Computed values

- Hf2Si in I4/mcm, r2SCAN structure: r2SCAN v_F (Fermi-surface average) 5.37 ×10⁵ m/s
- zinc-blende InP in F-43m, Cd on In's site, charge -1, no free-carrier scattering, 1e20 defects/cm³: HSE06 (partly with r2SCAN force constants) + T-matrix and Boltzmann transport (remark: the same calculation in r2SCAN missed its lab check on dopants that give free carriers; the defect's scattering is probably a little low) κ_L (300 K, defect IFC perturbation only) 48.9 W/(m K)